{"compound": "t-HfO2 (001) slab in vacuum (P42/nmc, 6 cation layers)", "system": "indexed on a 3.6 × 3.6 × 5.2 Å cell, with 1 × (O replaced by NH) on each face per 25 Å² cell", "method": "PBEsol on r2SCAN+rVV10 geometries", "remark": "not checked against measurements", "E(parent bulk) − E(monoclinic P21/c bulk) [meV per cation]": 134.8}
{"compound": "a-GaZnO (Ga:Zn = 1:2)", "system": "O atom (bonded to 3 Zn; 2.87 Å from the defect) at interstitial H (charge +1; as a hydroxyl; nearest metals Ga at 2.4 Å, Zn at 2.4 Å, Zn at 2.4 Å, Zn at 2.7 Å and Zn at 2.9 Å)", "method": "LAK on r2SCAN geometries", "remark": "such values missed their lab check; a learned potential made the glass; includes a lasting rearrangement of the glass", "¹⁷O quadrupole coupling constant (C_Q) [MHz]": 4.52}
{"compound": "perovskite SrTiO3 with 1 Sr replaced by La and 1 Ti by Al in a supercell of 4 formula units", "system": "lowest arrangement found, (110) film clamped to the lattice of SrRuO3, space group P1, pseudocubic axes a ≤ b", "method": "PBEsol", "remark": "the same calculation in PBEsol on the r2SCAN+rVV10 structure missed its lab check; for one orientation of the dopants", "ε∞,aa": 5.64, "high-frequency dielectric constant along b": 5.71, "optical-frequency dielectric constant for E ∥ c": 5.70}
{"compound": "2H-MoSe2 (P63/mmc) with Re on 2% of the Mo sites (3.2×10²⁰ cm⁻³)", "system": "bulk layered crystal, periodic array of neutral dopants, at the undoped r2SCAN+rVV10 lattice, no spin-orbit coupling", "method": "LAK on r2SCAN+rVV10 geometries", "remark": "not checked against measurements; the sampled k-points may miss some valleys", "penetration of the Fermi level into the conduction band of the impurity-free host with as many electrons in a uniform positive background [eV]": 0.082}
{"compound": "gaseous InEtCl2", "method": "PBE0-D3(BJ)", "molecular dipole [D]": 4.08, "E(HOMO) [eV]": -8.17, "calculated E_LUMO − E_HOMO [eV]": 6.48, "zero-point energy (ZPE) [kJ/mol]": 175.5, "standard entropy S° at 298 K [J/(mol K)]": 390, "harmonic wavenumber of the strongest infrared band [cm^-1]": 362}
{"compound": "hafnium monosilicide (HfSi)", "space_group": "Pnma, no. 62", "system": "0.2 at.% excess Hf", "method": "PBEsol + dilute-defect thermodynamics", "remark": "the same calculation in r2SCAN missed its lab check on diffusion in compounds; a lower path may exist", "apparent activation energy for a-axis diffusion by the Hf vacancy mechanism at 300 °C, vacancy formation plus migration [eV]": 8.46, "effective activation energy for diffusion along a via the Si antisite-vacancy pair at 300 °C (formation + migration) [eV]": 15.16, "effective activation energy for divacancy-mediated diffusion along the a axis at 300 °C (formation + migration) [eV]": 6.17, "apparent activation energy of a-axis diffusion by the Hf interstitial mechanism at 300 °C, including defect formation and migration [eV]": 7.45}
{"compound": "gas-phase dissociation InMe(NHtBu) → In(NHtBu) + CH3", "method": "ωB97M-V//ωB97X-D3(BJ)", "remark": "not checked against measurements", "bond cleavage energy at 0 K [eV]": 0.82}
{"compound": "Si0.5Ge0.5(100)-(2×1), with one Cl on each dimer atom", "system": "etch step (*Ge)(*GeCl)(*Si)SiCl + HCl(g) → (*Ge)(*Si)SiCl2 + *GeHCl (HCl breaking the Si-Ge dimer bond), 1.22 nm² cell", "method": "r2SCAN+rVV10", "remark": "one random arrangement of the alloy", "ΔE_ZPE for the barrier measured from the adsorbed state [eV]": -0.07, "ZPVE correction to the saddle-point energy relative to isolated reactants [eV]": -0.04, "zero-point energy change upon adsorption prior to reaction [eV]": 0.03, "change in zero-point energy from the separated reactants to the product [eV]": 0.06}
{"compound": "aqueous-phase scission of the germanium–silicon bond in GeH(SiH3)(OH)-SiH3 (a molecular model for SiGe) by the HF2⁻ ion", "system": "3 further explicit waters, etchant at 1 mol/L, direct path with no adduct", "method": "r2SCAN-D4/SMD//B3LYP-D4", "remark": "this method missed its lab check; the change with temperature is unreliable; ωB97M-V's barriers for Ge and SiGe are far above those from measured etch rates", "log10 of the reaction rate per bond in 1/s from the Eyring equation at 80 °C with 1 M etchant": -8.3}
{"compound": "model 4 of SiO2 on polar 4H-SiC surfaces", "system": "O atom (bonded to 2 Si at 1.64 Å with an angle of 131°; 3.1 Å from the defect's centre; 0.9 Å into the amorphous SiO2 from the interface at the Si face (0001) of 4H-SiC) at a regular C-C bond with added H (charge 0; spin moment 1 μB; 1.0 Å into the 4H-SiC from the interface at the Si face (0001) of 4H-SiC) in a stack", "method": "r2SCAN ΔSCF on HSE06 geometries", "remark": "atoms' shifts narrowly missed their lab check; one small model of the interface; the mean of any spin-split line; the passivant doesn't stay bonded at the defect; the named bond stays whole, and another breaks", "O 1s core-electron binding energy shift (ΔCEBE), zeroed at the interior average of the amorphous SiO2 film without the defect [eV]": -0.81}
{"compound": "C36 TaZn2", "space_group": "P63/mmc, no. 194", "method": "RPBE//rev-vdW-DF2", "remark": "not checked against measurements", "E_form [eV per atom]": -0.06}
{"compound": "an isolated pair of neutral B and Hg atoms", "system": "lowest electronic state found, head-on collision, by centre-of-mass energy", "method": "scalar-relativistic LDA", "remark": "not checked against measurements", "turning-point distance for a collision energy of 1000 eV [angstrom]": 0.4305, "turning-point distance for a collision energy of 3000 eV [angstrom]": 0.2814}
{"compound": "CuAl", "space_group": "C2/m", "system": "Cu on Al's site paired with one Al vacancy, cell with β = 125°", "method": "PBEsol + transition-state theory with r2SCAN vibrations", "remark": "the same calculation in r2SCAN missed its lab check on diffusion in compounds; its lowest form is Cu vacancy plus 2 × Cu on Al's site; a lower path may exist", "log₁₀ of the defect's own diffusivity parallel to a (cm²/s, not multiplied by defect concentration) at 300 °C": -14.9}
{"compound": "outward diffusion of N at the Al/Sc-terminated Al3Sc(111) surface", "system": "the most weakly bound atom of an adsorbed layer of 4.6 N atoms/nm² (4 per cell), with the others left on the surface, from its most stable site up to 2.15 Å deep to that on the surface", "method": "RPBE + harmonic transition-state theory on rescaled rev-vdW-DF2 geometries and vibrations", "remark": "not checked against measurements", "log10 of the rate coefficient in 1/s at 200 °C": 6.0, "log10 of the rate coefficient in 1/s at 300 °C": 7.3, "log10 of the rate coefficient in 1/s at 400 °C": 8.1}
{"compound": "non-crystalline InGaZnO4", "system": "O vacancy (charge +1; the missing O was bonded to 3 In and 1 Zn; nearest metals In at 1.8 Å, Zn at 1.9 Å, In at 2.5 Å, In at 2.6 Å and Ga at 3.5 Å)", "method": "LAK on r2SCAN geometries", "remark": "not checked against measurements; a learned potential made the glass; this form is never the stable one in HSE06", "standard deviation σ of the entire In, Ga and H hyperfine pattern in ESR [mT]": 308.5, "standard deviation of the full EPR spectrum due to In, Ga and H hyperfine splittings excluding the largest-contributing nucleus [mT]": 5.5, "spin participation number divided by the number of atoms in the cell (N ≈ 170)": 0.042}
{"compound": "adsorbed Ag cluster of size n = 3 on Ta(110)", "system": "lowest form found, unreacted with the surface", "method": "r2SCAN+rVV10", "remark": "this method missed its lab check", "Eb = [n E_adatom/slab − E_cluster/slab − (n − 1) E_slab]/n [eV]": 0.01, "single-atom removal energy, referenced to an isolated adatom on the surface [eV]": 0.04, "excess energy per atom relative to the bulk metal [eV]": -0.30, "per-atom atomization energy of the supported cluster, to free atoms and the bare surface [eV]": 3.47}